scheelite-type KReO4
functional: r²SCAN
mean onsite force constant of the potassium atoms: 38 N/m
mean onsite force constant of the rhenium atoms: 1263 N/m
mean onsite force constant of the oxygen atoms: 306 N/m

ThOSe (space group P4/nmm)
functional: r²SCAN
high-frequency dielectric constant ε∞: 7.52
ε_ionic: 17.3
optical index n: 2.74
birefringence Δn: 0.130
electronic zero-frequency reflectivity R(0): 0.217
electronic polarisability: 9.43 Å³ per formula unit

ZnSnSbAs (space group Cc)
functional: HSE06 + spin-orbit coupling
intrinsic electrical conductivity in the most conductive direction divided by the relaxation time at 300 K: 0.00016 ×10¹⁸ per Ω m s
intrinsic electrical conductivity in the most conductive direction divided by the relaxation time at 600 K: 0.034 ×10¹⁸ per Ω m s
intrinsic electrical conductivity in the most conductive direction divided by the relaxation time at 900 K: 0.27 ×10¹⁸ per Ω m s
undoped electrical conductivity over relaxation time along the second principal axis at 300 K: 9.7e-05 ×10¹⁸ per Ω m s
undoped electrical conductivity over relaxation time along the second principal axis at 600 K: 0.023 ×10¹⁸ per Ω m s
undoped electrical conductivity over relaxation time along the second principal axis at 900 K: 0.19 ×10¹⁸ per Ω m s

Mg6PdO8 (space group Fm-3m)
functional: r²SCAN
remark: without LO-TO splitting
maximum zone-center phonon frequency (no LO-TO splitting): 598 cm-1